Calculated properties

The recoil ejection of S from the surface of initially bare Cu(111), then modified (added S: 6.1 per nm²) (kick along the outward normal to the S atom, which has 3 S-Cu bonds to the surface and is outermost, 0.66 nm² cell at 0 K, one trajectory after a recoil of 4.769 eV) was studied in r²SCAN molecular dynamics, where its magnetic moment within the S's atomic spheres (at 10.08 fs) equals 0.00 μB, its magnetic moment within the S's atomic spheres (at 23.26 fs) equals 0.51 μB, its magnetic moment within the S's atomic spheres (at 42.09 fs) equals 0.88 μB, its magnetic moment within the S's atomic spheres (at 67.07 fs) equals 1.04 μB and its magnetic moment within the S's atomic spheres (at 101.04 fs) equals 1.09 μB.
the atomic O adsorbate on the RhAl (110) facet terminated by both Al and Rh (1.3 O atoms per nm², energetically preferred site) was studied in rev-vdW-DF2 (remark: this method missed its lab check on pure metals), where its adsorption energy (O taken from gaseous H2O minus H2, negative if exothermic) equals -0.63 eV.
Cl on C's site next to interstitial F in 4H-SiC (P63mc) (4H polytype, charge -1, spin 1/2, on the hexagonal site of C, about C1 symmetry, nucleus: Si with 3 C at 1.83 to 1.84 Å, 1 Cl at 2.53 Å and 2 Si at 2.64 Å, with the most spin) was studied in DD-PBE0 on HSE06 geometries (remark: the isotropic part lacks core polarization), where its isotropic ²⁹Si hyperfine coupling a equals -78.2 MHz and its axial ²⁹Si hyperfine coupling b (A∥ = a + 2b) equals -44.3 MHz.
Nb on Hf's site next to Si on Hf's site in monoclinic HfO2 (P21/c) (charge -2, spin 1/2, about C1 symmetry, nucleus: O with 1 Si at 1.70 Å and 2 Hf at 2.11 to 2.15 Å, 4.55 Å from the atom with the most spin) was studied in r²SCAN on HSE06 geometries (remark: may be spin-contaminated), where its quadrupole coupling eQVzz/h of ¹⁷O equals 2.28 MHz and its net spin on the atom (in its Voronoi cell) equals -0.041 electrons.
F-43m AlP containing 7.6×10²⁰ cm⁻³ of Si_P defects (3.12% of P sites) (neutral impurities periodically arranged on sites of -43m symmetry, undoped crystal's r2SCAN cell dimensions, no spin-orbit interaction) was studied in DFT (r2SCAN) (remark: not checked against measurements; another form is close in energy, and other methods may prefer it; its carriers are neither clearly free nor bound), where its magnetic moment per dopant equals 0.93 μB, its magnetic moment on Si equals 0.12 μB and its magnetic moment on Si's neighbors equals 0.06 μB.
monoclinic (P21/c) Hf0.5Zr0.5O2 with Ca on 3.12% of the cation sites and Ta on 6.25% of the cation sites (stress-free, one quasi-random Zr15Hf14Ta2CaO64 cell) was studied in DFT-LDA (remark: not checked against measurements), where its energy relative to the polar Pca21 phase equals -41.9 meV per formula unit.
Within r²SCAN+rVV10, the ligand transfer F* + TiCl4 → Cl* + TiFCl3, which hands Cl to a top Cd atom (originally bonded to 7 F) on (111)-oriented CdF<sub>2</sub> surface (surface area of 1.50 nm² per cell) (remark: this method missed its lab check on barriers; a higher saddle may lie on the way) is found to have an activation barrier (from the adsorbed state) of 0.56 eV, a transition-state energy (relative to the separated reactants) of -1.11 eV and a reverse barrier (from the adsorbed products) of 1.08 eV.
Within DFT (r2SCAN), an O atom (bonded to 3 In and 1 Zn; 3.38 Å from the defect) at an O vacancy (charge +2; the missing O was bonded to 3 In; nearest metals In at 2.0 Å, In at 2.0 Å, In at 2.2 Å, In at 3.4 Å and In at 3.4 Å) in indium zinc oxide (amorphous, 2 In per 1 Zn) (remark: such values missed their lab check; a learned potential made the glass) is found to have a quadrupole coupling C_Q of ¹⁷O of 4.82 MHz and a field-gradient asymmetry η of 0.40.
Within ωB97M-V//ωB97X-D3(BJ), the gas-phase dissociation NbPhF4⁺ → NbF4⁺ + Ph (remark: not checked against measurements) is found to have a dissociation energy at 0 K of 1.79 eV.
Within RPBE on rescaled r²SCAN geometries, an unsupported (100) film with a thickness of 1.28 nm, made of NiSi (Pnma, No. 62) (20 atomic layers thick, terminated on each side by Si 0.87 Å above the next Ni plane before relaxation, ordered top-side F adsorption at 5.4×10¹⁴ atoms/cm², [001] transport at 300 K) (remark: not checked against measurements) is found to have a ballistic conductance per width (Fermi level shifted by -0.2 eV) of 4.83 G₀/nm, a ballistic conductance per width (Fermi level shifted by -0.1 eV) of 5.11 G₀/nm, a ballistic conductance per width (Fermi level shifted by +0.1 eV) of 6.00 G₀/nm and a ballistic conductance per width (Fermi level shifted by +0.2 eV) of 6.52 G₀/nm.
Al<sub>3</sub>Sc (Pm-3m, No. 221) (L1_2 structure, under hydrostatic tension) was studied in DFT (r2SCAN), where its stiffness of the softest long-wavelength acoustic wave (at 8% mean linear strain) equals 28.2 GPa and its stiffness of the softest long-wavelength acoustic wave (at 10% mean linear strain) equals 17.2 GPa.
Within DD-PBE0, interstitial molecular O<sub>2</sub> in low-density amorphous InGaZnO<sub>4</sub> (ρ = 4.75 g/cm³) (relative to O<sub>2</sub> in the gas phase, Fermi level at the CBM, averaged over positions next to voids) (remark: a learned potential made the glass; not checked against measurements, and a related check on crystals missed; without dispersion) is found to have a formation energy (charge 0) of -0.01 eV, a formation energy (charge -1) of -1.13 eV and a formation energy (charge -2) of -1.67 eV.
Ti diffusion along the Σ17 (530)[001] symmetric tilt grain boundary in bcc Mo was studied in DFT (PBEsol) (remark: the same calculation in r2SCAN missed its lab check; may depend on the cell's width), where its migration barrier of the Ti interstitial or interstitialcy (along [3-50]) equals 1.83 eV.
The reaction Se (adatom) + Si (top layer) → Se (top layer) + Si (adatom) (an adatom's exchange into the top layer) on clean Si0.5Ge0.5(001)-2×1, strained to the lattice of Si (−2.0%) (2.36 nm² cell) was studied in transition-state theory on r²SCAN+rVV10 (remark: not checked against measurements; one random arrangement of the alloy), where its log10 of the rate constant of crossing the barrier in s⁻¹ (400 °C) equals 0.0, its log10 of the rate constant of crossing the barrier in s⁻¹ (600 °C) equals 3.0, its log10 of the rate constant of crossing the barrier in s⁻¹ (800 °C) equals 4.9 and its log10 of the rate constant of crossing the barrier in s⁻¹ (1000 °C) equals 6.2.
A suspended 0.82 nm diameter [001]-oriented nanowire of HfSi<sub>2</sub> (Cmcm, No. 63) (wire stoichiometry Hf<sub>4</sub>Si<sub>8</sub>, 12 atoms in the 1D unit cell) was studied in DFT (r2SCAN) (remark: magnetic here, unlike the bulk, perhaps spuriously; functionals differ widely on its moments; another spin state competes), where its density of states at the Fermi level equals 0.412 states/(eV atom).
The band of the skeletal bend at CH bonded to two C and Ru (mixed with the bend of CH bonded to two C and Ru; skeletal bend at Ru bonded to two C and 9 Ru; the 2nd highest in wavenumber of 3 such; one mode per cell) at the reacting site after the step RuCp2 → Ru(C5H5)* + C5H5* on bare Ru(0001) (1.0 nm² cell) was studied in DFT (PBEsol) (remark: such values missed their lab check in r2SCAN+rVV10; the product may have lower forms), where its harmonic wavenumber equals 734 cm-1.